Computed values

- Ga2AlN3 (space group Cmc21), neutral N vacancy: DFT-r2SCAN change of the net moment by a vacancy 1 μB
- (31-42) Cd$_3$Zn$_{12}$VSe$_{16}$ surface (space group R3m): DFT-r2SCAN (remark: perhaps lowered by a distortion) surface energy 0.5 J/m²
- Ti$_3$Ga$_2$N (space group P4$_1$32): DFT-HSE06 calculated band gap 0.0 eV
- (10-1) YZr$_2$N$_3$ surface (space group C2/m): DFT-r2SCAN (remark: on (10−1), C next to Zr, H to N, Y and Zr) barrier to splitting gaseous CH4 in r2SCAN 0.949 eV, barrier to splitting adsorbed CH4 in r2SCAN 1.09 eV, transition-state energy for splitting CH4 in r2SCAN 0.95 eV
- wolframite-type MnMoO4 (space group P2/c), u: Mn 0: r²SCAN+U with 0 eV on Mn overpotential of oxygen evolution 0.52 V, free energy of the step from OH to O 1.75 eV, free energy of adsorbed OH 0.83 eV
- Ba$_2$YGaTe$_5$ (space group Cmc2$_1$): DFT-r2SCAN change of the gap with temperature near 300 K at a fixed lattice, with r2SCAN's phonons -0.445 meV/K
- β-GeS$_2$, Fe atom occupying a Ge lattice site ($\mathrm{Fe_{Ge}}$): the study of a defect (r²SCAN+rVV10, against HSE06's band edges) defect's formation energy in mid-gap, under the growth that favours it 1.31 eV
- Sr$_3$CrN$_4$ (space group Pbca): derived from HSE06, and from the study of doping limits (r²SCAN, against HSE06's band edges) span between the two doping limits 2.55 eV